Simulation summary

CoNi6Al (space group P4/mmm) by DFT (PBE) → theoretical density 8.160 g/cc, mean nearest-neighbour (NN) spacing 2.480 Å, a-axis lattice constant 5.004 Å, lattice parameter c 3.561 Å, mean bond length between the Co site and its 12 nearest neighbours 2.494 Å
TaCoCuAl (space group P4mm) by DFT (PBE) → theoretical density 10.16 g/cc, mean nearest-neighbour (NN) spacing 2.532 Å, a-axis lattice constant 2.842 Å, lattice parameter c 6.688 Å, mean bond length between the Ta site and its 13 nearest neighbours 2.796 Å